Simulation summary

Within PBEsol ΔSCF on r2SCAN+rVV10 geometries, a C atom (bonded to H and 2 C, and to Al of the surface) of intact adsorbed MgCp2 on OH-terminated amorphous Al2O3 (7.2 OH nm⁻²) (coverage 0.90 per nm²) (remark: its lab check passed, but had no case like this; one small patch, and a learned potential made the glass; the surface is metastable, as it has a lower form; partly dissociated, with a bond stretched by over 18%; a bond of the surface opens) is found to have a core-level C 1s binding energy (from the vacuum level of the adsorbate-free surface, calibrated to one measured line) of 288.48 eV.
Within r2SCAN+rVV10, perovskite-type CaTiO3 ((111) film at 0% biaxial strain, space group Pnma) (remark: not checked against measurements; its symmetry isn't settled) is found to have a share of O in the valence band edge of 0.96, a share of Ti in the conduction band edge of 0.94 and a share of O in the conduction band edge of 0.05.
Within DFT-PBEsol, a free-standing (111) nanofilm (thickness 1.4 nm) of Co (Fm-3m, #225) (7 atomic layers) (remark: this method missed its lab check on elements' work functions) is found to have a work function of 5.19 eV.
Within r2SCAN with semicore states, a Ga atom (bonded to 4 O at 1.82 to 1.88 Å) in amorphous In-Ga-Zn-O (In:Ga:Zn = 1:3:2) (defect-free, quenched sample 3) (remark: such values missed their lab check; a learned potential made the glass) is found to have a quadrupole coupling C_Q of ⁷¹Ga of 25.4 MHz.
1T-HfS2 monolayer, free-standing, with adjacent upper-face and lower-face S vacancies at minimum separation and one Co atom (where it lands) was studied in r2SCAN+rVV10, where its Bader charge of Co equals -0.69 e, its shortest Co-S distance equals 2.22 Å and its shortest Co-Hf distance equals 2.46 Å.
Within DFT (r2SCAN), a-In-Ga-Zn-O (In:Ga:Zn = 3:1:2) containing an O_i defect (at a site where it rests at charge 0 as a peroxide ion, with O bonded to In at 2.15 Å, In at 2.17 Å, and O bonded to Zn at 2.00 Å, In at 2.26 Å) (remark: a learned potential made the glass; not checked against measurements, and a related check on crystals missed; one site in one model) is found to have a transition level above valence band (0/-2) of 0.47 eV.
gas-phase PF3⁺ formation via e⁻ + RuH(PF3) → RuH + PF3⁺ + 2e⁻ was studied in CCSD(T)//ωB97X-D3(BJ) (remark: not checked against measurements), where its thermochemical threshold energy at 0 K equals 13.46 eV.
Within RPBE//r2SCAN+rVV10, the reaction HF(g) → HF(surface, split or whole) on initially bare amorphous HfO2 surface at an adsorbed HF coverage of 0.8 nm⁻² (1.20 nm² cell) (remark: not checked against measurements; one patch of a glass that a learned potential made) is found to have a mean reaction energy (from zero up to this coverage) of -2.10 eV.
Within r2SCAN with HSE06 band edges, iridium incorporated on the silicon sublattice (Ir_Si) in alpha-Si3N4 (on the 6c site with 4 N neighbours at a mean 1.74 Å) (remark: spin-orbit coupling matters here, and is left out; less sure for a partly filled d or f shell; the host's gap may be too narrow) is found to have a transition level above valence band (+1/0) of 2.30 eV, a transition level below conduction band (+1/0) of 3.83 eV, a transition level above valence band (0/-1) of 3.39 eV and a transition level below conduction band (0/-1) of 2.74 eV.
the aqueous cleavage of the Ge-H bond of GeH(GeH3)2-H (a cluster model of germanium) by OH⁻ with N(CH3)4⁺ (3 further explicit waters, etchant at 1 mol/L, its parts already together, direct path with no adduct) was studied in r2SCAN-D4/SMD//B3LYP-D4 (remark: this method missed its lab check; in ωB97M-V/SMD it lies below a neighboring minimum, so is no barrier from that side), where its Gibbs energy of the second transition state relative to the separated reactants (H transfer, 25 °C) equals 98.5 kJ/mol.
Within RPBE//rev-vdW-DF2, *CH3CH → *CH2CH + *H on theta-CuAl2(001) (Al-terminated) is found to have an activation barrier from the adsorbed reactant of 1.56 eV.
Within PBE0-D3(BJ)//ωB97X-D3(BJ), the gas-phase DEA reaction BH2 + e⁻ → BH⁻ + H (remark: not checked against measurements) is found to have a thermochemical threshold energy at 0 K of 3.34 eV.
Within ωB97M-V//PBE0-D3(BJ), the gas-phase reaction SiEtF3 → SiHF3 + C2H4 (remark: not checked against measurements) is found to have a reaction enthalpy at 298 K of 145.6 kJ/mol, a Gibbs energy of reaction at 298 K and 1 bar of 103 kJ/mol, a Gibbs energy of reaction at 500 K and 1 bar of 73 kJ/mol and a Gibbs energy of reaction at 700 K and 1 bar of 43 kJ/mol.
A Zn atom (bonded to 4 O; 3.41 Å from the defect) at an O vacancy holding two H (charge +2; as one H on metal and a hydroxyl; the missing O was bonded to 1 In and 3 Zn; nearest metals Zn at 1.9 Å, Zn at 1.9 Å, In at 2.4 Å, Zn at 2.5 Å and Zn at 3.0 Å) in amorphous ternary oxide containing indium and zinc in a mole ratio of 1 to 3 was studied in HSE06 on r2SCAN geometries (remark: such values missed their lab check; a learned potential made the glass), where its quadrupole coupling C_Q of ⁶⁷Zn equals -12.1 MHz.
Within DFT (r2SCAN), an O atom (bonded to 5 In; to 4 In without the defect; 3.98 Å from the defect) at interstitial H (charge +1; as a hydroxyl; nearest metals In at 2.6 Å, In at 2.6 Å, In at 2.9 Å, In at 3.0 Å and In at 3.2 Å) in In2O3 (amorphous) (remark: not checked against measurements; a learned potential made the glass; without the cell's charged background, about 0.2 eV higher per unit of positive charge; with the core hole its sign may differ) is found to have an initial-state O 1s binding-energy shift (relative to its element's mean in the defect-free film) of 0.18 eV and an initial-state O 1s binding-energy shift (relative to the same atom without the defect) of 0.08 eV.
Within rev-vdW-DF2, BO* → B* + O* on Rh(111) is found to have a B-O distance in the transition state (breaking bond) of 2.10 Å, a magnitude of the transition state's imaginary frequency (rigid slab) of 358 cm-1, a net Bader charge on the adsorbate in the transition state of -0.29 e and a zero-point correction to the forward barrier of -0.02 eV.
the aqueous oxidation of the Si-Si bond of SiH2(SiH3)-SiH3 (a cluster model of silicon) by HOCl (3 further explicit waters, etchant at 1 mol/L, one-step oxidation) was studied in ωB97M-V/SMD//B3LYP-D4 (remark: this method missed its lab check), where its electronic energy of the reactant complex relative to the separated reactants equals -20.3 kJ/mol, its electronic energy of the transition state relative to the separated reactants (2 Si-O bonds form, Si-Si breaks, O-Cl breaks and 2 H transfers) equals 56.7 kJ/mol and its electronic energy of the product complex relative to the separated reactants equals -453.5 kJ/mol.
Within HSE06 ΔSCF on r2SCAN+rVV10 geometries, an F atom (in HF, which has no bond to the surface; bonded to H; donating an H bond to F) of reacted XeF2 (split into Xe (with no bond to the surface), HF (with H from the slab, with no bond to the surface) and F (on Si)) on Si-terminated (0001) surface of 4H-SiC with one hydrogen atom adsorbed on each terminal Si (coverage 1.02 per nm²) (remark: not checked against measurements; other products may be lower) is found to have a core-level F 1s binding-energy shift (relative to F bonded to Xe in gaseous XeF2) of 0.20 eV.
An O atom (bonded to 1 Ga and 2 Zn; 3.66 Å from the defect) at interstitial H (charge -1; as a hydroxyl; nearest metals Ga at 2.2 Å, Zn at 2.3 Å, Ga at 2.7 Å, Ga at 2.7 Å and In at 3.0 Å) in InGaZnO4 (amorphous) was studied in LAK on r2SCAN geometries (remark: such values missed their lab check; a learned potential made the glass; metals trap two of the electrons, and in HSE06 such forms are almost never as stable as charge +1), where its quadrupole coupling C_Q of ¹⁷O equals -3.00 MHz.
An In atom (bonded to 5 O at 2.08 to 2.14 Å) in amorphous ternary oxide containing indium and gallium in a mole ratio of 1 to 2 (defect-free, quenched sample 2) was studied in r2SCAN with semicore states (remark: such values missed their lab check, which had only other elements; a learned potential made the glass), where its quadrupole coupling C_Q of ¹¹⁵In equals -169 MHz.
the electron-impact fragmentation of WH4 gas into a rearranged WH3⁺ cation and the atomic anion H⁻ was studied in CCSD(T)//ωB97X-D3(BJ) (remark: not checked against measurements; a ground state's spin is unsure), where its thermochemical threshold energy at 0 K equals 10.68 eV.
Within transition-state theory on optB88-vdW//r2SCAN+rVV10 (no better than guessing on published processes), the initial uptake of tricarbonyl(trimethylenemethane)ruthenium after the inhibitor (dimethylamino)trimethylsilane (100 Pa; a layer with a one-molecule gap in each cell wherever it stays) on bare W(110) versus amorphous SiO2 with 4.1 OH per nm² (precursor at 10 Pa) (remark: r2SCAN+rVV10 missed its lab check on sticking probabilities; first steps on ideal surfaces, not a film's selectivity; one patch of a glass that a learned potential made; the limits are for a further step that takes 1 s or no time; the reference surface relaxed to a lower form; the slab has a lower form; this approach missed its lab check on selectivity; uptake on SiO2 is rough; uptake on W(110) may be too high) is found to have a lower limit of log10 of the uptake rate on W(110) over that on SiO2 (250 °C) of 13.7 and a upper limit of log10 of the uptake rate on W(110) over that on SiO2 (250 °C) of 15.8.
Within hybrid DFT (HSE06), AlAuY (Pnma, #62) (r2SCAN structure, axes b < a < c) is found to have a product ρλ of resistivity and mean free path (constant mean free path, along a) of 25.9 ×10⁻¹⁶ Ω m², a product ρλ of resistivity and mean free path (constant mean free path, along b) of 11.7 ×10⁻¹⁶ Ω m², a product ρλ of resistivity and mean free path (constant mean free path, along c) of 23.9 ×10⁻¹⁶ Ω m² and a product ρλ of resistivity and mean free path (constant mean free path, from the conductivity's mean over directions) of 18.1 ×10⁻¹⁶ Ω m².
Within PBE0-D3(BJ), the gas-phase reaction SiH3(NEt2) → SiH2(NEt2) + H is found to have a Si-H distance to the leaving ligand in the reactant of 1.497 Å, a total Wiberg-Mayer bond order to the leaving ligand of 0.89, a relaxed force constant of the bond that breaks of 264 N/m, a Bader charge on the leaving ligand in the reactant of -0.69 e and an electronic dissociation energy to unrelaxed fragments of 369 kJ/mol.